Task: estimate the DFT-r2SCAN result for Sc4Y3N7 (C2/m) (on the lattice of Sc4In3N7).
Answer: calculated smallest direct gap 0.801 eV